| crystal | symmetry | system | theory | result |
|---|---|---|---|---|
| SbNbTe4 | P-6m2 | - | optB88-vdW | electronic DOS in a window of about ±0.2 eV centered on the Fermi energy 0.867 states/eV per atom |
| titanium nitride | - | - | PBEsol | electronic DOS in a window of about ±0.2 eV centered on the Fermi energy 0.404 states/eV per atom; average electron speed at the Fermi level 7.330 10⁵ m/s |
| NiBN2 | P-6m2 | on the lattice of FeBN2 | rev-vdW-DF2 | electronic DOS in a window of about ±0.2 eV centered on the Fermi energy 0.431 states/eV per atom; maximum spin magnetic moment on a single atom 0.000 μB |
| divanadium carbide | P-3m1 | - | PBE | electronic DOS in a window of about ±0.2 eV centered on the Fermi energy 0.523 states/eV per atom; average electron speed at the Fermi level 2.082 10⁵ m/s |
| NiPtTe2 | P-3m1 | on the lattice of PdPtTe2 | PBE | electronic DOS in a window of about ±0.2 eV centered on the Fermi energy 0.681 states/eV per atom; average electron speed at the Fermi level 4.693 10⁵ m/s |
| Ti2Si3C5 | R3m | on the lattice of Sn2Si3C5 | LDA | electronic DOS in a window of about ±0.2 eV centered on the Fermi energy 0.403 states/eV per atom |
| zirconium ditelluride | P-3m1 | -2% biaxial strain in the (0001) plane | LDA | electronic DOS in a window of about ±0.2 eV centered on the Fermi energy 0.349 states/eV per atom; average electron speed at the Fermi level 5.857 10⁵ m/s; elastic strain energy 7.120 meV/atom; half-trace of the in-plane stress tensor (compression negative) -2.046 GPa |
| HfWCN | P3m1 | - | PW91 | electronic DOS in a window of about ±0.2 eV centered on the Fermi energy 0.362 states/eV per atom; average electron speed at the Fermi level 3.673 10⁵ m/s |
| SnSi2CGe2 | Cm | +2.25% shear strain between [001] and [010] | LDA | electronic DOS in a window of about ±0.2 eV centered on the Fermi energy 0.160 states/eV per atom; elastic strain energy 2.195 meV/atom; shear component of the stress tensor 1.704 GPa |
| Mo3Al | Fm-3m | on the lattice of Cu3Al | WC | electronic DOS in a window of about ±0.2 eV centered on the Fermi energy 0.592 states/eV per atom; average electron speed at the Fermi level 5.581 10⁵ m/s |
| Fe2PtPd | Cmmm | on the lattice of Fe2PtNi | PBEsol | electronic DOS in a window of about ±0.2 eV centered on the Fermi energy 0.611 states/eV per atom; average electron speed at the Fermi level 4.470 10⁵ m/s; near-EF spin polarization -28.96 %; maximum spin magnetic moment on a single atom 2.725 μB; ħω_p (directional average) 6.314 eV; orientationally averaged ρλ figure of merit 7.986 10⁻¹⁶ Ω m² |
| CoCu2Al | P2/m | - | PBE | electronic DOS in a window of about ±0.2 eV centered on the Fermi energy 0.567 states/eV per atom; average electron speed at the Fermi level 3.791 10⁵ m/s |